r2SCAN+rVV10//rev-vdW-DF2 gives the cyclopentadiene/W(110) adsorption system (remark: the same calculation in rev-vdW-DF2 missed its lab check) an adsorption energy, with more negative values meaning stronger binding of -2.98 eV and an E_f (vs. CH4(g), H2(g)) of 3.78 eV.

r2SCAN+rVV10//rev-vdW-DF2 predicts that SiI2 adsorbed on Si-terminated NbSi2(10-12) (remark: the same calculation in rev-vdW-DF2 missed its lab check; the surface itself rearranges; some starts fell apart, so it may be short-lived) has an adsorption energy, with more negative values meaning stronger binding of -2.86 eV and a formation energy taking HI(g), SiH4(g) and H2(g) as reference states of -2.68 eV.

HSE06-D3//r2SCAN+rVV10 gives AlI3/α-cristobalite SiO2(101), single-silanol density 4.9 nm⁻² (coverage 0.61 per nm², intact) (remark: the same calculation in r2SCAN+rVV10 missed its lab check; counts from the monomer, though the vapour can be largely dimers) an Ead (negative values indicate attraction to the surface) of -1.90 eV.

ωB97M-V//r2SCAN+rVV10 predicts that HfCl4 on clean 4H-SiC(11-20) (coverage 0.93 per nm², intact) (remark: the same calculation in r2SCAN+rVV10 missed its lab check) has an Ead (negative values indicate attraction to the surface) of -3.21 eV.

r2SCAN+rVV10//rev-vdW-DF2 gives Si2H6 adsorbed on F-precovered Mo(110) with 10.7 F atoms per nm² (1.12 nm² cell) (remark: the same calculation in rev-vdW-DF2 missed its lab check on clean surfaces; the layer rearranges into a higher form than its reference, and a lower one may exist; an adsorbed state may be short-lived; it may split as it lands; the layer has a lower arrangement that the search missed) an adsorption energy, with more negative values meaning stronger binding of -0.71 eV.

RPBE gives atomic H adsorbed on clean Ir(111) (coverage 0.98 per nm²) (remark: the same calculation in r2SCAN+rVV10 missed its lab check) an Ead (negative values indicate attraction to the surface) of -2.61 eV and an adsorption energy per half H2 molecule consumed, free H2 as reference of -0.32 eV.

RPBE//rev-vdW-DF2 predicts that atomic I adsorbate/Ru(0001) system (remark: the same calculation in rev-vdW-DF2 missed its lab check) has an adsorption energy, with more negative values meaning stronger binding of -2.98 eV and an E_f (vs. HI(g), H2(g)) of -1.94 eV.

RPA@PBEsol//r2SCAN+rVV10 gives aniline adsorbed on bare anatase TiO2(101) (coverage 0.86 per nm², intact) an Ead (negative values indicate attraction to the surface) of -1.35 eV.

r2SCAN+rVV10 gives SiCl2/C54-TiSi2(001), clean surface (coverage 0.64 per nm², intact) (remark: not checked against measurements; the thin slab distorts; the surface is metastable, as it has a lower form; at best metastable, as a reacted form is lower in r2SCAN+rVV10) an Ead (negative values indicate attraction to the surface) of -3.15 eV.

HSE06-D3//r2SCAN+rVV10 gives HNEtMe adsorbed on amorphous HfO2 with 6.7 OH per nm² (coverage 0.84 per nm², intact) (remark: not checked against measurements; one small patch, and a learned potential made the glass) an Ead (negative values indicate attraction to the surface) of -1.41 eV.

RPBE-D3//r2SCAN+rVV10 predicts that SiMe3Cl adsorbed on bare amorphous InGaZnO4 (coverage 0.86 per nm², intact) (remark: not checked against measurements; one small patch, and a learned potential made the glass; at best metastable, as a reacted form is lower in r2SCAN+rVV10) has an Ead (negative values indicate attraction to the surface) of -1.03 eV.

r2SCAN+rVV10 gives Si2Cl6 adsorbed on TiN(111), with a full layer of O in the places of the next N, and H on one O in three (coverage 1.08 per nm², intact) (remark: not checked against measurements; an idealized termination) an Ead (negative values indicate attraction to the surface) of -0.72 eV.

ωB97M-V//r2SCAN+rVV10 predicts that benzaldehyde adsorbed on β-Si3N4(0001) with 6.0 NH2 and 6.0 NH per nm² (coverage 0.67 per nm², intact) (remark: not checked against measurements) has an Ead (negative values indicate attraction to the surface) of -0.59 eV.

optB88-vdW//rev-vdW-DF2 predicts that MoO2* on Si-terminated tetragonal MoSi2(112) precovered with 16.9 Si*/nm² (1.24 nm² cell) (remark: the same calculation in rev-vdW-DF2 missed its lab check on clean surfaces; the surface itself rearranges; the layer rearranges into a lower form than its reference; the layer has a lower arrangement that the search missed) has an adsorption energy, with more negative values meaning stronger binding of -6.18 eV and a ΔΔE_ads vs. clean surface (positive = weaker binding) of -0.21 eV.

ωB97M-V//r2SCAN+rVV10 predicts that C2H6 on hydroxylated α-Al2O3(0001) with 15.3 bridging OH per nm² (coverage 0.73 per nm², intact) (remark: not checked against measurements) has an Ead (negative values indicate attraction to the surface) of -0.29 eV.

HSE06-D3//r2SCAN+rVV10 predicts that SiMe3(NMe2) adsorbed on bare wurtzite ZnO(10-10) (coverage 0.75 per nm², intact) (remark: not checked against measurements) has an Ead (negative values indicate attraction to the surface) of -1.63 eV.

rev-vdW-DF2//r2SCAN+rVV10 predicts that SiMe3(NEt2) adsorbed on bare α-MoO3(010) (coverage 0.77 per nm², intact) (remark: not checked against measurements; the gap nearly closes, so it's sensitive to the cell and method; at best metastable, as a reacted form is lower in r2SCAN+rVV10) has an Ead (negative values indicate attraction to the surface) of -0.92 eV.

ωB97M-V//r2SCAN+rVV10 predicts that SiMe3(OMe) adsorbed on a free monolayer of MoS2 (coverage 0.72 per nm², intact) (remark: not checked against measurements) has an Ead (negative values indicate attraction to the surface) of -0.53 eV.

r2SCAN+rVV10//rev-vdW-DF2 predicts that N2H4 adsorbed on the N-terminated (10-11) surface of ε-TaN (remark: the same calculation in rev-vdW-DF2 missed its lab check) has an adsorption energy, with more negative values meaning stronger binding of -2.23 eV and an E_f (vs. NH3(g), H2(g)) of -0.18 eV.

r2SCAN+rVV10 gives Si(nPr)Cl3 adsorbed on Si(100)-(2×1), with one OH and one H on each dimer, and every OH on the same side of the row (coverage 0.85 per nm², intact) (remark: not checked against measurements) an Ead (negative values indicate attraction to the surface) of -0.51 eV.

r2SCAN+rVV10 gives clean Cu2O(111) with adsorbed AlCl3 (coverage 0.81 per nm², intact) (remark: not checked against measurements; distant slab atoms move, so it may depend on the cell's size; counts from the monomer, though the vapour can be largely dimers; the surface is metastable, as it has a lower form) an Ead (negative values indicate attraction to the surface) of -3.43 eV.

rev-vdW-DF2 gives CH3N(CH3)CHO adsorbed on Cu(111) (remark: this method missed its lab check) an adsorption energy, with more negative values meaning stronger binding of -0.64 eV and a formation energy relative to CH4(g), NH3(g), H2O(g) and H2(g) of 2.82 eV.

optB88-vdW//rev-vdW-DF2 predicts that HCl adsorbed on the Al/Ir-terminated IrAl(110) surface (remark: the same calculation in rev-vdW-DF2 missed its lab check) has an adsorption energy, with more negative values meaning stronger binding of -0.30 eV.

rev-vdW-DF2//r2SCAN+rVV10 gives SiH4 adsorbed on diamond(100)-(2×1), with one H on each dimer atom (coverage 0.99 per nm², intact) (remark: not checked against measurements) an Ead (negative values indicate attraction to the surface) of -0.16 eV.